Calculated properties

At the DFT (PBE) level, Mn2 V1 W1 in Fm-3m shows an enthalpy of formation of -0.08 eV per atom.

At the DFT (r2SCAN) level, Mg1 O4 Sr1 Ti1 in Cmc21 shows a magnetization M of 0.00 μ_B/atom.

According to r²SCAN+D4, I1 S4 in P21 has a theoretical density of 2.69 g cm⁻³ and an E_compound − E_competing phases of 23 meV/atom.

According to DFT (r2SCAN), half-Heusler VCoSn in F-43m has a magnetization M of 0.00 μ_B/atom.

According to DFT (PBE), Au1 Pt1 Tb2 Zn2 in Pmc21 has a shear modulus of 25.9 GPa and a Young's modulus of elasticity of 71 GPa.

At the hybrid DFT (HSE06) level, O6 Sc1 Ta1 Yb2 in Fm-3m shows a calculated minimum direct band gap of 2.38 eV.

According to DFT (r2SCAN), B1 Ge2 Ir3 Mn3 in P-62m has a theoretical density of 12.61 g cm⁻³, an E_compound − E_competing phases of 209 meV/atom, an energy of cohesion of 5.22 eV per atom and a density of states at the Fermi energy of 0.53 per eV per atom.

According to r²SCAN+U, double perovskite Sr2CrSbO6 in I4/m has a magnetization M of 0.00 μ_B/atom.